Calculated properties

[r2SCAN+rVV10 on rescaled r2SCAN geometries] Ta4N5 (I4/m, #87), oxygen diffusing interstitially (remark: not checked against measurements): migration energy Em along [001] excluding zero-point energy = 2.11 eV, ZPE-corrected migration barrier in the [001] direction (ZPE from r2SCAN) = 2.09 eV
[RPBE on rescaled r2SCAN geometries] TaN (P-62m), C migration by the interstitial mechanism, at rest C takes a site of N and pushes that atom out (remark: not checked against measurements; the lowest interstitial has a host atom off its site, which may take a high barrier to reach; in the undisturbed crystal it would dissolve less, bind to vacancies much more strongly and perhaps move faster; a lower path may have been missed; reaching this path from the most stable site may cost more): migration energy Em along [001] excluding zero-point energy = 4.38 eV, ZPE-corrected migration barrier in the [001] direction (ZPE from r2SCAN) = 4.38 eV
[PBEsol on rescaled r2SCAN geometries] TaSi2 (tantalum disilicide) (P6222, #180), hydrogen diffusing interstitially (remark: not checked against measurements): migration energy Em along [001] excluding zero-point energy = 0.47 eV, ZPE-corrected migration barrier in the [001] direction (ZPE from r2SCAN) = 0.47 eV